| compound | symmetry | method | result |
|---|---|---|---|
| KUPuCl6 | #163 | r2SCAN+U | mean Bader basin volume (K) 22.7 Å³; mean Bader basin volume (U) 22.2 Å³; mean Bader basin volume (Pu) 24.3 Å³; mean Bader basin volume (Cl) 37.6 Å³ |
| C9H6OS | #7 | r2SCAN+rVV10 | mean Bader basin volume (C) 10.4 Å³; mean Bader basin volume (H) 6.4 Å³; mean Bader basin volume (O) 18.4 Å³; mean Bader basin volume (S) 24.9 Å³ |
| BaZrP | #129 | r2SCAN+rVV10 | mean Bader basin volume (Ba) 42.7 Å³; mean Bader basin volume (Zr) 17.6 Å³; mean Bader basin volume (P) 34.2 Å³ |
| Rb2TcClF5 | #107 | DFT-r2SCAN | mean Bader basin volume (Rb) 26.8 Å³; mean Bader basin volume (Tc) 10.5 Å³; mean Bader basin volume (Cl) 28.2 Å³; mean Bader basin volume (F) 16.8 Å³ |
| SrMg11Ni | #12 | DFT-r2SCAN | mean Bader basin volume (Sr) 22.3 Å³; mean Bader basin volume (Mg) 16.3 Å³; mean Bader basin volume (Ni) 68.9 Å³ |
| Sc3CuN | #63 | DFT-r2SCAN | mean Bader basin volume (Sc) 12.5 Å³; mean Bader basin volume (Cu) 29.1 Å³; mean Bader basin volume (N) 15.0 Å³ |
| Sr3Hf2TiO9 | #164 | DFT-r2SCAN | mean Bader basin volume (Sr) 16.7 Å³; mean Bader basin volume (Hf) 9.5 Å³; mean Bader basin volume (Ti) 6.7 Å³; mean Bader basin volume (O) 13.7 Å³ |
| EuRh2Si2 | #139 | DFT-r2SCAN | mean Bader basin volume (Eu) 17.7 Å³; mean Bader basin volume (Rh) 19.1 Å³; mean Bader basin volume (Si) 14.7 Å³ |
| Na2Mg2NiH6 | Pnma | DFT-r2SCAN | mean Bader basin volume (Na) 9.8 Å³; mean Bader basin volume (Mg) 6.2 Å³; mean Bader basin volume (Ni) 18.4 Å³; mean Bader basin volume (H) 12.7 Å³ |
| ZrPtGa | #190 | DFT-r2SCAN | mean Bader basin volume (Zr) 13.5 Å³; mean Bader basin volume (Pt) 23.9 Å³; mean Bader basin volume (Ga) 15.2 Å³ |
| Cs3Pu4Br12 | #204 | r2SCAN+U | mean Bader basin volume (Cs) 42.8 Å³; mean Bader basin volume (Pu) 24.3 Å³; mean Bader basin volume (Br) 43.5 Å³ |
| K2NiVSe4 | Fddd | r2SCAN+rVV10 | mean Bader basin volume (K) 21.9 Å³; mean Bader basin volume (Ni) 14.0 Å³; mean Bader basin volume (V) 10.8 Å³; mean Bader basin volume (Se) 35.8 Å³ |